When Sc4AlGaN6 (Cm) is calculated with revPBE, the formation energy is -1.48 eV per atom.
Experimentally, Si (Fd-3m) has a vacancy formation energy of 3.6 eV (EPR). When a neutral Si vacancy in hexagonal diamond Si (P63/mmc) (36-atom cell, from the pure elements) is calculated with r2SCAN, the formation energy is 3.81 eV.
We ran vdW-DF on a nitrogen-on-oxygen substitution (3-fold site) in K3NbO8 (I-42m) (1 in 16) and found that its net spin moment of the cell is 1 μB and its largest spin moment on one atom is 0.680 μB.
When an antimony-on-tin substitution (14-fold site) in Ni4AgCuSn2 (P4/mmm) (12.5% Sb) is calculated with PBE, the lattice constant a is 4.235 Å, the lattice constant c is 6.321 Å, the mean distance from the doped site to its 14 nearest neighbours is 2.842 Å and the change in volume per atom is 0.094 %.